Simulation summary

r2SCAN on HSE06 geometries run on corundum (Al2O3), Cu interstitial, charge 0, spin 1/2, about C1 symmetry, nucleus: O with 4 Al at 1.89 to 2.03 Å and 1 Cu at 2.33 Å, 3.7 Å from the atom with the most spin (remark: this charge is never the stable one; in a test radical the isotropic part was over 25% off the all-electron value) finished: ¹⁷O A_iso = -30.1 MHz, electron–nuclear dipolar coupling constant T for ¹⁷O (A∥ = A_iso + 2T) = -1.82 MHz
r2SCAN on HSE06 geometries run on alpha-quartz SiO2 (P3221), Al on Si's site next to interstitial H, charge -1, spin 1/2, about C1 symmetry, nucleus: O with 2 Si at 1.60 to 1.63 Å, 2.41 Å from the atom with the most spin (remark: this charge is never the stable one; in a test radical the isotropic part was over 25% off the all-electron value) finished: ¹⁷O A_iso = -15.7 MHz, electron–nuclear dipolar coupling constant T for ¹⁷O (A∥ = A_iso + 2T) = -4.39 MHz
hybrid DFT (HSE06) run on monoclinic HfO2, substitutional In on the Hf site, charge +1, spin 1, about C1 symmetry, nucleus: O with 2 Hf at 2.07 to 2.10 Å and 1 In at 2.08 Å, 2.77 Å from the atom with the most spin (remark: a lower, rearranged state exists) finished: ¹⁷O A_iso = -6.85 MHz, electron–nuclear dipolar coupling constant T for ¹⁷O (A∥ = A_iso + 2T) = -3.15 MHz, ¹⁷O quadrupole coupling constant = -2.89 MHz, nuclear quadrupole coupling asymmetry η = 0.53, ∫(ρ↑ − ρ↓) dV over the atom's Voronoi cell = 0.069 electrons, s-orbital spin population in the atom's PAW sphere = 0.002 electrons
r2SCAN on HSE06 geometries run on baddeleyite (ZrO2), O interstitial neighboring the H interstitial, charge 0, spin 1/2, about C1 symmetry, nucleus: O with 3 Zr at 2.04 to 2.13 Å, 2.38 Å from the atom with the most spin (remark: this charge is never the stable one; in a test radical the isotropic part was over 25% off the all-electron value) finished: ¹⁷O A_iso = -27.3 MHz, electron–nuclear dipolar coupling constant T for ¹⁷O (A∥ = A_iso + 2T) = -14.1 MHz
DD-PBE0 on HSE06 geometries run on InGaZnO4 (P2/m, monoclinic), substitutional P on the O site, Ga and Zn ordered in rows, charge 0, spin 1/2, on the O site with 2 Ga and 2 Zn at a mean 2.03 Å, about Cs symmetry, nucleus: O with 1 Zn at 1.97 Å and 3 In at 2.15 to 2.17 Å, 3.03 Å from the atom with the most spin (remark: this charge is never the stable one) finished: ¹⁷O A_iso = -29.3 MHz, electron–nuclear dipolar coupling constant T for ¹⁷O (A∥ = A_iso + 2T) = -6.98 MHz, ¹⁷O quadrupole coupling constant = 1.23 MHz, ∫(ρ↑ − ρ↓) dV over the atom's Voronoi cell = 0.046 electrons